formula, symmetry, system, method, ΔHf [eV atom⁻¹], experimental value
Bi2 Br2 F1 N1, "P-4m2, tetragonal", -, r²SCAN+rVV10, -0.8, -
HoSnBi, Cmcm, -, r²SCAN+rVV10, -0.7, -
nickel subsulfide (Ni3S2), "R32, rhombohedral", -, PBE, -0.4, formation enthalpy -47.7 kcal/mol (298 K)
V3Mo2O13, C2/m, -, r²SCAN+U, -2.0, -
Ba1 Li1 Nb1 O4, "P6_3, hexagonal", -, PBE, -2.7, -
Al2 Cr1 Te4, "I4/m, tetragonal", -, r2SCAN, -0.5, -
As4 O15 V3, "P1, triclinic", -, r²SCAN+U, -1.8, -
Br4 Cs2 F2 Hf1, "I4/mmm, tetragonal", -, r²SCAN+rVV10, -2.5, -
Ni1 O4 Os1, "I4_1md, tetragonal", -, r²SCAN+U, -1.2, -
ScHf3N5, Cm, -, r2SCAN, -2.0, -
Bi1 Mg3 Pd2, "P4/mmm, tetragonal", -, r2SCAN, -0.5, -
H6 Mn1 Sc2, "Fm-3m, cubic", -, r2SCAN, -0.5, -
Cl5 Cs3 Mn1, "P6_3/mcm, hexagonal", -, r²SCAN+rVV10, -2.1, -
O7 P1 V1 Zr1, "R3m, rhombohedral", -, r²SCAN+U, -2.9, -
copper tantalum sulfide (Cu3TaS4), "P-43m, cubic", -, r2SCAN, -0.7, -
B1 Mn1 O3, "R-3, rhombohedral", -, r²SCAN+U, -2.3, -
Fe3 Lu4 O12, "C2, monoclinic", -, r²SCAN+U, -2.7, -
Br1 Cs1 Mg6 Se6, "Imm2, orthorhombic", -, r²SCANh, -1.5, -
Cu3 K1 Na2 Te3, "P6_3/mmc, hexagonal", -, r²SCAN+rVV10, -0.6, -
Li2Co2O5, P-1, -, r²SCAN+U, -1.4, -
La4Co3Ni, Pmm2, -, PBE, -0.1, -
Sr2YbTaO6, P21/c, -, r2SCAN, -3.4, -
In1 Na1 Se2, "I-42d, tetragonal", -, HSE06, -1.0, -
KHgClF2, Pm, -, r2SCAN, -1.9, -
C2NS4, P1, no spin, r²SCAN+D4, 0.4, -
Rb6AsI3, R-3c, -, r²SCAN+rVV10, -1.1, -
Ir1 P3 Si3, "Cmc2_1, orthorhombic", -, r2SCAN, -0.5, -
Ba1 Mn1 O6 Si2, "P2_1, monoclinic", -, r²SCAN+U, -3.0, -
F3 Fe1 Ni1 O1, "Amm2, orthorhombic", -, PBE, -1.7, -
Cl5 Fe1 W1, "C2/m, monoclinic", -, r²SCAN+U+rVV10, -1.1, -
Be2Al2O5, C2/c, -, PBE, -2.8, -
Li1 Mn1 Te2, "P312, trigonal", -, r2SCAN, -0.7, -